First-principles data

compound  symmetry  case  method  remark  result
Ta<sub>2</sub>N (tantalum heminitride)  P-31m  F<sub>i</sub> diffusion, slowest direction, parallel to [001]  PBEsol + harmonic transition-state theory on rescaled r2SCAN geometries and vibrations  not checked against measurements; most of the impurity would be trapped at vacancies, so a measured diffusivity would be lower; reaching this path from the most stable site may cost more  log₁₀[D(100 °C)/(m² s⁻¹)] -23.0; log₁₀[D(400 °C)/(m² s⁻¹)] -15.5; log₁₀[D(800 °C)/(m² s⁻¹)] -12.1; diffusion activation energy Q (from the slope of the Arrhenius plot at 400 °C) 1.24 eV; base-10 logarithm of the Arrhenius prefactor for diffusion in m²/s at 400 °C -6.2
V (vanadium metal)  Im-3m  H<sub>i</sub> diffusion, without tunneling correction  r2SCAN+rVV10 + harmonic transition-state theory on rescaled r2SCAN geometries and vibrations  the same calculation in r2SCAN missed its lab check on activation energies; run without spin, though r2SCAN would give the crystal moments; rough, as the barrier is comparable to kT  log₁₀[D(100 °C)/(m² s⁻¹)] -7.9; log₁₀[D(400 °C)/(m² s⁻¹)] -7.4; log₁₀[D(800 °C)/(m² s⁻¹)] -7.1; diffusion activation energy Q (from the slope of the Arrhenius plot at 400 °C) 0.09 eV; base-10 logarithm of the Arrhenius prefactor for diffusion in m²/s at 400 °C -6.7
Ir (iridium)  Fm-3m  H<sub>i</sub> diffusion, without tunneling correction  PBEsol + harmonic transition-state theory on rescaled r2SCAN geometries and vibrations  the same calculation in r2SCAN missed its lab check on activation energies  log₁₀[D(100 °C)/(m² s⁻¹)] -14.2; log₁₀[D(400 °C)/(m² s⁻¹)] -10.9; log₁₀[D(800 °C)/(m² s⁻¹)] -9.4; diffusion activation energy Q (from the slope of the Arrhenius plot at 400 °C) 0.54 eV; base-10 logarithm of the Arrhenius prefactor for diffusion in m²/s at 400 °C -6.8
AlIr  Pm-3m  Cl<sub>i</sub> diffusion  PBEsol + harmonic transition-state theory on rescaled r2SCAN geometries and vibrations  not checked against measurements; the real crystal is probably full of vacancies, unlike this ideal one; the small cell strains the interstitial, raising its energy; the small cell strains the saddle, raising its energy; most of the impurity would be trapped at vacancies, so a measured diffusivity would be lower  log₁₀[D(100 °C)/(m² s⁻¹)] -14.8; log₁₀[D(400 °C)/(m² s⁻¹)] -11.3; log₁₀[D(800 °C)/(m² s⁻¹)] -9.6; diffusion activation energy Q (from the slope of the Arrhenius plot at 400 °C) 0.59 eV; base-10 logarithm of the Arrhenius prefactor for diffusion in m²/s at 400 °C -6.8
Ti<sub>2</sub>N (dititanium nitride)  P4<sub>2</sub>/mnm  C<sub>i</sub> diffusion, at rest C takes a site of N and pushes that atom out, in the slowest direction, within the (001) plane  PBEsol + harmonic transition-state theory on rescaled r2SCAN geometries and vibrations  not checked against measurements; the lowest interstitial has a host atom off its site, which may take a high barrier to reach; in the undisturbed crystal it would dissolve less, bind to vacancies much more strongly and perhaps move faster; reaching this path from the most stable site may cost more  log₁₀[D(100 °C)/(m² s⁻¹)] -47.0; log₁₀[D(400 °C)/(m² s⁻¹)] -29.4; log₁₀[D(800 °C)/(m² s⁻¹)] -21.3; diffusion activation energy Q (from the slope of the Arrhenius plot at 400 °C) 2.90 eV; base-10 logarithm of the Arrhenius prefactor for diffusion in m²/s at 400 °C -7.7
ZrB2  P6/mmm  H migration by the interstitial mechanism, no tunneling, in the slowest direction, along [001]  PBEsol + harmonic transition-state theory on rescaled r2SCAN geometries and vibrations  not checked against measurements  log₁₀[D(100 °C)/(m² s⁻¹)] -21.5; log₁₀[D(400 °C)/(m² s⁻¹)] -14.6; log₁₀[D(800 °C)/(m² s⁻¹)] -11.3; diffusion activation energy Q (from the slope of the Arrhenius plot at 400 °C) 1.16 eV; base-10 logarithm of the Arrhenius prefactor for diffusion in m²/s at 400 °C -5.9
V<sub>2</sub>AlC (vanadium aluminium carbide)  P6<sub>3</sub>/mmc  H<sub>i</sub> diffusion, tunnelling ignored, direction of most rapid transport, along the (001) planes  r2SCAN + harmonic transition-state theory  not checked against measurements  log₁₀[D(100 °C)/(m² s⁻¹)] -12.5; log₁₀[D(400 °C)/(m² s⁻¹)] -9.8; log₁₀[D(800 °C)/(m² s⁻¹)] -8.5; diffusion activation energy Q (from the slope of the Arrhenius plot at 400 °C) 0.46 eV; base-10 logarithm of the Arrhenius prefactor for diffusion in m²/s at 400 °C -6.3
MoC (molybdenum monocarbide)  P-6m2  H<sub>i</sub> diffusion, parallel to [001] (direction of maximum diffusivity), quantum tunneling not included  r2SCAN+rVV10 + harmonic transition-state theory on rescaled r2SCAN geometries and vibrations  not checked against measurements; the barrier along one axis is at rougher settings; one hop wasn't confirmed by a DFT saddle, so a barrier may be higher  log₁₀[D(100 °C)/(m² s⁻¹)] -11.5; log₁₀[D(400 °C)/(m² s⁻¹)] -9.0; log₁₀[D(800 °C)/(m² s⁻¹)] -7.7; diffusion activation energy Q (from the slope of the Arrhenius plot at 400 °C) 0.44 eV; base-10 logarithm of the Arrhenius prefactor for diffusion in m²/s at 400 °C -5.7
Rh  Fm-3m  Br migration by the interstitial mechanism  r2SCAN+rVV10 + harmonic transition-state theory on rescaled r2SCAN geometries and vibrations  not checked against measurements; the small cell strains the interstitial, raising its energy; the small cell strains the saddle, raising its energy; most of the impurity would be trapped at vacancies, so a measured diffusivity would be lower  log₁₀[D(100 °C)/(m² s⁻¹)] -23.7; log₁₀[D(400 °C)/(m² s⁻¹)] -15.7; log₁₀[D(800 °C)/(m² s⁻¹)] -12.0; diffusion activation energy Q (from the slope of the Arrhenius plot at 400 °C) 1.33 eV; base-10 logarithm of the Arrhenius prefactor for diffusion in m²/s at 400 °C -5.7
W<sub>2</sub>C (tungsten hemicarbide)  P-31m  H<sub>i</sub> diffusion, slowest axis [001], without tunneling correction  PBEsol + harmonic transition-state theory on rescaled r2SCAN geometries and vibrations  not checked against measurements; most of the impurity would be trapped at vacancies, so a measured diffusivity would be lower; reaching this path from the most stable site may cost more  log₁₀[D(100 °C)/(m² s⁻¹)] -21.1; log₁₀[D(400 °C)/(m² s⁻¹)] -14.6; log₁₀[D(800 °C)/(m² s⁻¹)] -11.7; diffusion activation energy Q (from the slope of the Arrhenius plot at 400 °C) 1.06 eV; base-10 logarithm of the Arrhenius prefactor for diffusion in m²/s at 400 °C -6.6
TiSi<sub>2</sub> (titanium disilicide)  Cmcm  H<sub>i</sub> diffusion, parallel to [100] (direction of maximum diffusivity), quantum tunneling not included  RPBE + harmonic transition-state theory on rescaled r2SCAN geometries and vibrations  not checked against measurements; most of the impurity would be trapped at vacancies, so a measured diffusivity would be lower  log₁₀[D(100 °C)/(m² s⁻¹)] -9.2; log₁₀[D(400 °C)/(m² s⁻¹)] -7.8; log₁₀[D(800 °C)/(m² s⁻¹)] -7.3; diffusion activation energy Q (from the slope of the Arrhenius plot at 400 °C) 0.21 eV; base-10 logarithm of the Arrhenius prefactor for diffusion in m²/s at 400 °C -6.3
Fe (elemental iron)  Im-3m  N<sub>i</sub> diffusion, ferromagnetic state  PBEsol + harmonic transition-state theory on rescaled RPBE geometries and vibrations  the same calculation in RPBE missed its lab check on diffusivities  log₁₀[D(100 °C)/(m² s⁻¹)] -15.8; log₁₀[D(400 °C)/(m² s⁻¹)] -11.9; log₁₀[D(800 °C)/(m² s⁻¹)] -10.0; diffusion activation energy Q (from the slope of the Arrhenius plot at 400 °C) 0.66 eV; base-10 logarithm of the Arrhenius prefactor for diffusion in m²/s at 400 °C -7.0
NiSi  Pnma  H migration by the interstitial mechanism, no tunneling, in the fastest direction, along [010]  RPBE + harmonic transition-state theory on rescaled r2SCAN geometries and vibrations  not checked against measurements  log₁₀[D(100 °C)/(m² s⁻¹)] -10.4; log₁₀[D(400 °C)/(m² s⁻¹)] -8.4; log₁₀[D(800 °C)/(m² s⁻¹)] -7.5; diffusion activation energy Q (from the slope of the Arrhenius plot at 400 °C) 0.33 eV; base-10 logarithm of the Arrhenius prefactor for diffusion in m²/s at 400 °C -6.0
AuAl<sub>2</sub> (gold dialuminide)  Fm-3m  F<sub>i</sub> diffusion  r2SCAN+rVV10 + harmonic transition-state theory on rescaled r2SCAN geometries and vibrations  not checked against measurements; the barrier differs much at the rougher settings that chose the path; in at least one functional the barrier is too small to resolve  log₁₀[D(100 °C)/(m² s⁻¹)] -8.7; log₁₀[D(400 °C)/(m² s⁻¹)] -7.9; log₁₀[D(800 °C)/(m² s⁻¹)] -7.6; diffusion activation energy Q (from the slope of the Arrhenius plot at 400 °C) 0.13 eV; base-10 logarithm of the Arrhenius prefactor for diffusion in m²/s at 400 °C -7.0
Pd<sub>2</sub>Si (dipalladium silicide)  P-62m  F<sub>i</sub> diffusion, slowest diffusion direction, parallel to the (001) plane  r2SCAN+rVV10 + harmonic transition-state theory on rescaled r2SCAN geometries and vibrations  not checked against measurements  log₁₀[D(100 °C)/(m² s⁻¹)] -35.1; log₁₀[D(400 °C)/(m² s⁻¹)] -22.5; log₁₀[D(800 °C)/(m² s⁻¹)] -16.6; diffusion activation energy Q (from the slope of the Arrhenius plot at 400 °C) 2.09 eV; base-10 logarithm of the Arrhenius prefactor for diffusion in m²/s at 400 °C -6.8
CoAl (cobalt monoaluminide)  Pm-3m  C<sub>i</sub> diffusion  RPBE + harmonic transition-state theory on rescaled r2SCAN geometries and vibrations  not checked against measurements; run without spin, though r2SCAN would give the crystal moments  log₁₀[D(100 °C)/(m² s⁻¹)] -14.6; log₁₀[D(400 °C)/(m² s⁻¹)] -11.0; log₁₀[D(800 °C)/(m² s⁻¹)] -9.3; diffusion activation energy Q (from the slope of the Arrhenius plot at 400 °C) 0.61 eV; base-10 logarithm of the Arrhenius prefactor for diffusion in m²/s at 400 °C -6.4
Co  P63/mmc  O migration by the interstitial mechanism, ferromagnetic, in the slowest direction, nearly isotropic  RPBE + harmonic transition-state theory  this method missed its lab check on diffusivities  log₁₀[D(100 °C)/(m² s⁻¹)] -18.0; log₁₀[D(400 °C)/(m² s⁻¹)] -12.9; log₁₀[D(800 °C)/(m² s⁻¹)] -10.6; diffusion activation energy Q (from the slope of the Arrhenius plot at 400 °C) 0.83 eV; base-10 logarithm of the Arrhenius prefactor for diffusion in m²/s at 400 °C -6.7
TiAl<sub>3</sub> (titanium trialuminide)  I4/mmm  H<sub>i</sub> diffusion, tunnelling ignored, direction of most rapid transport, along the (001) planes  PBEsol + harmonic transition-state theory on rescaled r2SCAN geometries and vibrations  not checked against measurements  log₁₀[D(100 °C)/(m² s⁻¹)] -12.5; log₁₀[D(400 °C)/(m² s⁻¹)] -9.6; log₁₀[D(800 °C)/(m² s⁻¹)] -8.4; diffusion activation energy Q (from the slope of the Arrhenius plot at 400 °C) 0.46 eV; base-10 logarithm of the Arrhenius prefactor for diffusion in m²/s at 400 °C -6.2
Hf (hafnium metal)  P6<sub>3</sub>/mmc  H<sub>i</sub> diffusion, excluding tunneling effects, slowest principal axis of D, little anisotropy  RPBE + harmonic transition-state theory on rescaled r2SCAN geometries and vibrations  the same calculation in r2SCAN missed its lab check on activation energies  log₁₀[D(100 °C)/(m² s⁻¹)] -11.9; log₁₀[D(400 °C)/(m² s⁻¹)] -9.4; log₁₀[D(800 °C)/(m² s⁻¹)] -8.2; diffusion activation energy Q (from the slope of the Arrhenius plot at 400 °C) 0.42 eV; base-10 logarithm of the Arrhenius prefactor for diffusion in m²/s at 400 °C -6.2
Nb  Im-3m  H migration by the interstitial mechanism, no tunneling  r2SCAN + harmonic transition-state theory  this method missed its lab check on activation energies; rough, as the barrier is comparable to kT  log₁₀[D(100 °C)/(m² s⁻¹)] -8.6; log₁₀[D(400 °C)/(m² s⁻¹)] -7.7; log₁₀[D(800 °C)/(m² s⁻¹)] -7.3; diffusion activation energy Q (from the slope of the Arrhenius plot at 400 °C) 0.14 eV; base-10 logarithm of the Arrhenius prefactor for diffusion in m²/s at 400 °C -6.7
TiN (titanium(III) nitride)  Fm-3m  Ar<sub>i</sub> diffusion, in its equilibrium configuration Ar kicks out a host N atom and occupies its site  r2SCAN+rVV10 + harmonic transition-state theory on rescaled r2SCAN geometries and vibrations  not checked against measurements; the small cell strains the interstitial, raising its energy; the small cell strains the saddle, raising its energy; most of the impurity would be trapped at vacancies, so a measured diffusivity would be lower  log₁₀[D(100 °C)/(m² s⁻¹)] -29.0; log₁₀[D(400 °C)/(m² s⁻¹)] -19.6; log₁₀[D(800 °C)/(m² s⁻¹)] -15.2; diffusion activation energy Q (from the slope of the Arrhenius plot at 400 °C) 1.56 eV; base-10 logarithm of the Arrhenius prefactor for diffusion in m²/s at 400 °C -7.9
an extra F atom in amorphous TaN  -  mean over cells, no tunneling  RPBE + harmonic transition-state theory on rescaled r2SCAN geometries and vibrations  not checked against measurements; an unconverged hop may be higher; leaves out a cell with no converged saddle; for H in metallic glasses such barriers are mostly above the measured ones; a learned potential made the glass; may be off by several orders of magnitude  common logarithm of the diffusion coefficient D (m² s⁻¹) at 25 °C -52.2; common logarithm of the diffusion coefficient D (m² s⁻¹) at 100 °C -43.1; common logarithm of the diffusion coefficient D (m² s⁻¹) at 400 °C -26.8
MoN (molybdenum mononitride)  Pnma  H<sub>i</sub> diffusion, slowest axis [100], without tunneling correction  RPBE + harmonic transition-state theory on rescaled r2SCAN geometries and vibrations  not checked against measurements; most of the impurity would be trapped at vacancies, so a measured diffusivity would be lower  log₁₀[D(100 °C)/(m² s⁻¹)] -16.9; log₁₀[D(400 °C)/(m² s⁻¹)] -12.1; log₁₀[D(800 °C)/(m² s⁻¹)] -9.9; diffusion activation energy Q (from the slope of the Arrhenius plot at 400 °C) 0.80 eV; base-10 logarithm of the Arrhenius prefactor for diffusion in m²/s at 400 °C -6.1
W (wolfram)  Im-3m  P<sub>i</sub> diffusion  r2SCAN+rVV10 + harmonic transition-state theory on rescaled r2SCAN geometries and vibrations  not checked against measurements; the barrier differs much at the rougher settings that chose the path; most of the impurity would be trapped at vacancies, so a measured diffusivity would be lower  log₁₀[D(100 °C)/(m² s⁻¹)] -12.7; log₁₀[D(400 °C)/(m² s⁻¹)] -10.3; log₁₀[D(800 °C)/(m² s⁻¹)] -9.2; diffusion activation energy Q (from the slope of the Arrhenius plot at 400 °C) 0.40 eV; base-10 logarithm of the Arrhenius prefactor for diffusion in m²/s at 400 °C -7.3